Simulation summary

Formula; Symmetry; System; Functional; Computed Eg [eV]
TaNb3AsP3; Cm, monoclinic; pressure: 15 GPa; rSCAN; 0.00
CsSbN2; Fd-3m, cubic; pressure: 4 GPa; DFT (r2SCAN); 0.99